First-principles data

Q: What does LC-ωPBE-D3(BJ)/SMD//B3LYP-D4 give for the aqueous-phase reaction between HF and GeH2(OH)(GeH3) forming GeH4 and GeH2F(OH) (un-ionized molecules at 1 M in pure water, without explicit solvation) (remark: checked against only a few measurements; the continuum hydrates HF too weakly)?
A: The Gibbs free energy of reaction at 25 °C is -46.8 kJ mol⁻¹.

Q: What does ωB97M-V/C-PCM//B3LYP-D4 give for the aqueous-phase reaction between H2O and Ge(OH)3(GeH3) forming GeH4 and Ge(OH)4 (un-ionized molecules at 1 M in pure water, without explicit solvation) (remark: checked against only a few measurements)?
A: The Gibbs free energy of reaction at 25 °C is -18.8 kJ mol⁻¹.